crystal & symmetry & theory & bulk modulus B [GPa] \\
\hline
rhombohedral RaAl₂Br₆ & #146 & HSE06+D3(BJ) & 10 \\